{"compound": "FeSiAs", "space_group": "F-43m", "method": "PBEsol", "bulk modulus K [GPa]": 156}